Calculated properties

crystal; functional; first reactant's reacting Co–Cl bond length [Å]; Mayer bond order of the reacting Co-Cl bond in the first reactant; Hirshfeld charge of Co in the first reactant [e]; reacting Al-H bond distance in reactant 2 [Å]; Mayer bond order in reactant 2 of the Al–H bond involved in the reaction; Hirshfeld charge on Al in the second reactant [e]
gas-phase formation of CoHCl and Al(CH3)2Cl from CoCl2 and AlH(CH3)2 via ligand exchange; ωB97X-D3(BJ); 2.09; 1.13; 0.44; 1.59; 0.94; 0.55